Computed values

1. MgAuZn (space group Pnma, #62): r2SCAN total magnetic moment per atom 0.00 Bohr magnetons per atom
2. CrB-type ZrAl (space group Cmcm), (010) surface: r²SCAN+rVV10 specific surface energy 2.10 J/m²
3. BaCuVO₃(PO₄) (space group Pnma, #62): r²SCAN+U rigidity modulus 38 GPa, elastic modulus (E) 99 GPa
4. Pt₃Bi₂Se₂ (space group C2/m, #12): r2SCAN total magnetic moment per atom 0.00 Bohr magnetons per atom
5. ordered HfGe₁.₅Si₀.₅ (space group Pmma, #51): r2SCAN total magnetic moment per atom 0.00 Bohr magnetons per atom
6. Mo3Sb2O12 (space group P21/c): HSE06 calculated minimum vertical gap between the valence and conduction bands 3.87 eV, calculated SOC-corrected band gap 3.83 eV, crystallographic density Dx 4.63 g/cm^3, energy relative to competing phases 5 meV per atom
7. Zr₂CS MAX phase (101̄1): PBEsol specific surface energy 2.14 J/m²
8. Sr₂ZnSbP (101̄0) (space group P6̄m2, #187): r2SCAN specific surface energy 0.32 J/m²